{"compound": "h-BN", "space_group": "P6_3/mmc", "system": "Si–Al complex (Si_B–Al_B), at the measured lattice, charge 0, spin 1/2, about C1 symmetry, nucleus: N with 3 B at 1.44 to 1.45 Å, 3.12 Å from the atom with the most spin", "method": "HSE06", "principal ¹⁴N hyperfine value (smallest in size) [MHz]": 9.11, "principal ¹⁴N hyperfine value (middle in size) [MHz]": 9.16, "principal ¹⁴N hyperfine value (largest in size) [MHz]": 16.4, "core-polarization part of the isotropic ¹⁴N hyperfine coupling [MHz]": -2.04}